* ordinary-density a-SiO2 constructed with a bond-switching algorithm, one CH4 molecule, guest stationary in the most stable position of one cell, its centre 3.25 Å from the nearest atom of the empty glass, nearest guest–host pair H–O at 2.41 Å: r²SCAN+rVV10 (remark: the glass is a bond-switching model) highest harmonic vibrational wavenumber of the guest in the rigid glass 3160 cm^-1, 2nd highest harmonic frequency from the guest-only partial Hessian 3150 cm^-1, harmonic wavenumber ν̃ of the 3rd highest guest mode in a rigid glass matrix 3130 cm^-1, 4th highest harmonic eigenfrequency of the guest with the glass immobilised 3020 cm^-1, 5th highest harmonic eigenfrequency of the guest with the glass immobilised 1550 cm^-1, 6th highest harmonic eigenfrequency of the guest with the glass immobilised 1540 cm^-1
* hydrogenated amorphous silicon (a-Si:H) containing 10% hydrogen (H12Si108 supercell), one CH4 molecule, at rest in the lowest-energy site of one cell, centered 2.53 Å from the nearest atom of the pristine glass, shortest H–H contact 2.21 Å: r²SCAN+rVV10 (remark: a learned potential made the glass) 7th highest harmonic eigenfrequency of the guest with the glass immobilised 1300 cm^-1, 8th highest harmonic eigenfrequency of the guest with the glass immobilised 1300 cm^-1, 9th highest harmonic eigenfrequency of the guest with the glass immobilised 1290 cm^-1, 10th highest harmonic eigenfrequency of the guest with the glass immobilised 270 cm^-1, 11th highest harmonic eigenfrequency of the guest with the glass immobilised 200 cm^-1, 12th highest harmonic eigenfrequency of the guest with the glass immobilised 170 cm^-1
* methylated silica glass (SiCOH) with equal numbers of methyl groups and Si atoms (simulation cell Si22C22O33H66), one H2O molecule, in one cell's bottleneck (nearest atom of the empty glass 1.9 Å from its center), at the TS, where the tightest contact is H···H at 1.97 Å: r²SCAN+rVV10 (remark: the glass is a bond-switching model; a lower path may be missing) 7th highest harmonic eigenfrequency of the guest with the glass immobilised 160 cm^-1, 8th highest harmonic eigenfrequency of the guest with the glass immobilised 120 cm^-1
* phosphosilicate glass with one P to eight Si (modelled as Si32P4O74), one HCl molecule, at one cell's bottleneck, in a ring of 8 Si, 2 P and 10 O atoms, centred 2.03 Å from the nearest atom of the undisturbed glass, closest contact H to O 1.36 Å, at the transition state: r²SCAN+rVV10 (remark: the glass is a bond-switching model; for the intact gas, which may also react with the glass) highest harmonic vibrational wavenumber of the guest in the rigid glass 1470 cm^-1, 2nd highest harmonic frequency from the guest-only partial Hessian 1010 cm^-1, harmonic wavenumber ν̃ of the 3rd highest guest mode in a rigid glass matrix 790 cm^-1, 4th highest harmonic eigenfrequency of the guest with the glass immobilised 240 cm^-1, 5th highest harmonic eigenfrequency of the guest with the glass immobilised 210 cm^-1
* organosilicate glass (SiCOH) with two methyl groups to three Si (modelled as Si27C18O45H54), one Cl2 molecule, at one cell's lowest site, centred 2.81 Å from the nearest atom of the undisturbed glass, closest contact Cl to O 2.67 Å, at rest: r²SCAN+rVV10 (remark: the glass is a bond-switching model; for the intact gas, which may also react with the glass) highest harmonic vibrational wavenumber of the guest in the rigid glass 520 cm^-1, 2nd highest harmonic frequency from the guest-only partial Hessian 110 cm^-1, harmonic wavenumber ν̃ of the 3rd highest guest mode in a rigid glass matrix 100 cm^-1, 4th highest harmonic eigenfrequency of the guest with the glass immobilised 80 cm^-1, 5th highest harmonic eigenfrequency of the guest with the glass immobilised 60 cm^-1, 6th highest harmonic eigenfrequency of the guest with the glass immobilised 60 cm^-1
* H-free amorphous silicon oxycarbide with 9 at.% C (Si42C10O64 model), one H2O molecule, diffusion-path bottleneck for a single cell, surrounding ring of 14 Si, 2 C and 12 O, nearest atom of the undisturbed glass 2.95 Å from the centre, closest gas–glass pair H–O at 2.17 Å, evaluated at the transition state: r²SCAN+rVV10 (remark: the glass is a bond-switching model; for the intact gas, which may also react with the glass) 7th highest harmonic eigenfrequency of the guest with the glass immobilised 120 cm^-1, 8th highest harmonic eigenfrequency of the guest with the glass immobilised 90 cm^-1
* amorphous-phase Ga2O3, one H2 molecule, guest stationary in the most stable position of one cell, its centre 2.66 Å from the nearest atom of the empty glass, nearest guest–host pair H–O at 2.35 Å: r²SCAN+rVV10 (remark: a learned potential made the glass; for the intact gas, which may also react with the glass) highest harmonic vibrational wavenumber of the guest in the rigid glass 4260 cm^-1, 2nd highest harmonic frequency from the guest-only partial Hessian 490 cm^-1, harmonic wavenumber ν̃ of the 3rd highest guest mode in a rigid glass matrix 400 cm^-1, 4th highest harmonic eigenfrequency of the guest with the glass immobilised 350 cm^-1, 5th highest harmonic eigenfrequency of the guest with the glass immobilised 310 cm^-1, 6th highest harmonic eigenfrequency of the guest with the glass immobilised 230 cm^-1
* hydrogenated amorphous silicon carbonitride (SiCN:H) with 39% H (modelled as Si36N22C28H54), one Ne atom, at one cell's bottleneck, centred 1.96 Å from the nearest atom of the undisturbed glass, closest contact Ne to H 2.19 Å, at the transition state: r²SCAN+rVV10 (remark: the glass is a bond-switching model) highest harmonic vibrational wavenumber of the guest in the rigid glass 180 cm^-1, 2nd highest harmonic frequency from the guest-only partial Hessian 120 cm^-1